When TiNb2Ga4 [I4/mmm, #139] is calculated with r2SCAN, the R(450 nm) is 51 %, the R(550 nm) is 51 %, the R(633 nm) is 52 % and the R(650 nm) is 52 %. When Ru2AlP [P4/mmm] is calculated with r2SCAN, the R(450 nm) is 51 %, the R(550 nm) is 41 %, the R(633 nm) is 38 % and the R(650 nm) is 38 %. When Sc5As4Te [Immm, #71] is calculated with r2SCAN, the R(450 nm) is 40 %, the R(550 nm) is 40 %, the R(633 nm) is 38 % and the R(650 nm) is 37 %. When Ni7Si8 [P2/m, #10] is calculated with r2SCAN, the R(450 nm) is 47 %, the R(550 nm) is 49 %, the R(633 nm) is 49 % and the R(650 nm) is 49 %. We ran r2SCAN on Sr2Cu3GaGe4 [P-4m2] and found that its R(450 nm) is 49 %, its R(550 nm) is 46 %, its R(633 nm) is 45 % and its R(650 nm) is 45 %. We ran r2SCAN on Ni2InSn [Pmm2, #25] and found that its R(450 nm) is 39 %, its R(550 nm) is 45 %, its R(633 nm) is 61 % and its R(650 nm) is 63 %. We ran r2SCAN on YCd2 [P6/mmm, #191] and found that its R(450 nm) is 41 %, its R(550 nm) is 44 %, its R(633 nm) is 57 % and its R(650 nm) is 58 %. When Sc5As4S [I4/m, #87] is calculated with r2SCAN, the R(450 nm) is 38 %, the R(550 nm) is 39 %, the R(633 nm) is 37 % and the R(650 nm) is 37 %.